* monoclinic hafnium oxide (P2₁/c, #14), Wᵢ, charge -3, spin 1/2, about C1 symmetry, nucleus: Hf with 7 O at 2.05 to 2.24 Å, 4.4 Å from the atom with the most spin: HSE06 (remark: this charge is never the stable one) Voronoi atomic spin population ρ 0.007 electrons, atomic d spin population ρd (PAW sphere) 0.006 electrons
* 4H-silicon carbide, Oᵢ-Cᵢ, 4H polytype, charge +1, spin 1/2, about Cs symmetry, nucleus: Si with 3 C at 1.72 to 1.79 Å and 1 O at 1.74 Å, 1.72 Å from the atom with the most spin: DD-PBE0 on HSE06 geometries Voronoi atomic spin population ρ 0.015 electrons
* c-silicon, Y_Si, charge 0, spin 1/2, about C1 symmetry, nucleus: Si with 4 Si at 2.32 to 2.37 Å, 2.32 Å from the atom with the most spin: PBEsol on HSE06 geometries (remark: sensitive to the k-mesh) Voronoi atomic spin population ρ 0.018 electrons
* β-Si3N4 (P63/m), C on N's site next to P on Si's site, charge +1, spin 1/2, on the N site with 3 Si at a mean 1.73 Å, about Cs symmetry, nucleus: P with 3 N at 1.66 Å and 1 C at 1.74 Å, part of the defect, 1.74 Å from the atom with the most spin: r2SCAN on HSE06 geometries Voronoi atomic spin population ρ 0.026 electrons